amorphous Ge20As8Se72 | r2SCAN with HSE06's shift (remark: a learned potential made the glass) | RI at 1550 nm: 2.508
amorphous Ge17Te30S53 (at.%) | r2SCAN with HSE06's shift (remark: a learned potential made the glass) | RI at 1550 nm: 2.720
amorphous In20Ge17Te63 (at.%) | r2SCAN with HSE06's shift (remark: a learned potential made the glass) | RI at 1550 nm: 4.156
amorphous Ga12Sb50Te38 (at.%) | r2SCAN with HSE06's shift (remark: a learned potential made the glass) | RI at 1550 nm: 5.313
amorphous As36S32Se32 | r2SCAN with HSE06's shift (remark: a learned potential made the glass) | RI at 1550 nm: 2.598
amorphous As11Te14Se75 (at.%) | r2SCAN with HSE06's shift (remark: a learned potential made the glass) | RI at 1550 nm: 3.146
amorphous Ge29Te41S23Se7 | r2SCAN with HSE06's shift (remark: a learned potential made the glass) | RI at 1550 nm: 3.441
amorphous As21Se79 (at.%) | r2SCAN with HSE06's shift (remark: a learned potential made the glass) | RI at 1550 nm: 2.708